compound  system  functional  remark  E_opt(-1 → -2) above E_V of 4H-SiC [eV]  Franck-Condon relaxation energy in charge state -2 after the vertical transition from -1 [eV]  E_opt(-2 → -1) above E_V of 4H-SiC [eV]  Franck-Condon relaxation energy in charge state -1 after the vertical transition from -2 [eV]  configuration coordinate displacement ΔQ for the -1/-2 transition [amu^½ Å]
O vacancy near the SiO2/4H-SiC(1-100) interface  layer: amorphous SiO2, distance from interface 1: 0.4 Å, bonded atoms: 2 Si  hybrid DFT (HSE06)  one site in one model; one charge is only metastable; its rebonding leaves an atom further out short of a bond; involves a charge that breaks a bond of the interface's own; this method missed its lab check  3.79  0.55  2.46  0.78  1.7